Computed values

At the r2SCAN+rVV10 level, a single Co adatom at a triangular-microfacet step edge (B step) on the (111) face of Ir shows a distance to the nearest Ir atom (at the step's foot) of 2.45 Å, a Bader charge (at the step's foot) of 0.52 e and a magnitude of its Hirshfeld spin moment (at the step's foot) of 2.25 μB.